Computed values

RuCo2PtSi8 [P4/mmm] was studied in SevenNet-l3i5 (machine-learned potential) (remark: doubtful: it relaxed to a cell whose proportions differ from the given one's by over 8%), where its elastic constant C44 equals 56.13 GPa, its Poisson's ratio (Hill average) equals 0.405, its longitudinal speed of sound in a polycrystal equals 5.766 km/s, its transverse speed of sound in a polycrystal equals 2.300 km/s and its elastic Debye temperature equals 321.4 K.
Within r2SCAN meta-GGA, ordered Sn0.25Ge0.375Si0.375 [Pm, no. 6] (-2.4% (001) biaxial strain) is found to have an energy relative to the unstrained cell of 14.96 meV/atom and a mean in-plane stress, positive in tension of -4.136 GPa.
Within DFT-LDA, Pb3SeO6 [P21/m] (remark: doubtful) is found to have a hole mass (harmonic mean over directions) of 2.977 m_e.
ScNbO4 [P-4m2, no. 115] was studied in GGA-PBE, where its volume equals 10.8 Å³ per atom.
InAl2Sb3 [P3m1, no. 156] was studied in GW (G₀W₀@PBE), where its theoretical band gap equals 0.97 eV.
Within GGA-PBEsol, Ba2SrTi3O9 [Amm2, no. 38] is found to have a lattice constant a of 3.935 Å, a lattice constant b of 5.607 Å, a lattice constant c of 16.84 Å, a density of 5.809 g/cm³ and a mean distance to the nearest neighbour of 2.070 Å.
Within GGA-PBE, a sheet of ordered W0.5Mo0.5Se2 (uniaxially strained by +2.25% along a shortest lattice vector, transverse dimensions unchanged) is found to have an electron effective mass of 0.41 electron masses.
ordered Sn0.5Si0.5O2 [Pmmm, no. 47] (5 GPa) was studied in rigid-ion Morse (force field), where its volume equals 10.0 Å³ per atom.